DFT results

r2SCAN gives Ba3LaCuAs4 (Pc) a calculated density of 5.35 g/cm^3, a formation energy with respect to competing phases of 47 meV atom⁻¹ and an E_coh per atom of 4.06 eV/atom.
r2SCAN predicts that PdTi2O6 (P2_1/c) (no spin) has a calculated density of 5.27 g/cm^3 and an E_coh per atom of 5.74 eV/atom.
r2SCAN+rVV10 gives HgZnAs4 (C2) a calculated density of 6.68 g/cm^3 and an E_coh per atom of 2.50 eV/atom.
r2SCAN gives Fe5Ga3 (I4/mmm) a calculated density of 7.99 g/cm^3, a formation energy with respect to competing phases of 36 meV atom⁻¹, an E_coh per atom of 4.07 eV/atom and a total DOS at the Fermi energy of 0.39 per eV per atom.
r2SCAN+rVV10 predicts that BeAl2Sn2N4 (P3m1) has a calculated density of 4.99 g/cm^3, a formation energy with respect to competing phases of 346 meV atom⁻¹ and an E_coh per atom of 4.81 eV/atom.
r2SCAN+rVV10 gives chalcopyrite MgSnAs2 (I-42d) a calculated density of 4.45 g/cm^3, a formation energy with respect to competing phases of -23 meV atom⁻¹ and an E_coh per atom of 3.24 eV/atom.
r2SCAN predicts that Rh2SiB (P-3m1) has a calculated density of 8.37 g/cm^3, a formation energy with respect to competing phases of 256 meV atom⁻¹, an E_coh per atom of 5.82 eV/atom and a total DOS at the Fermi energy of 0.31 per eV per atom.
r2SCAN gives CuIn3Si2 (P-1) a calculated density of 5.76 g/cm^3, a formation energy with respect to competing phases of 67 meV atom⁻¹, an E_coh per atom of 3.38 eV/atom and a total DOS at the Fermi energy of 0.27 per eV per atom.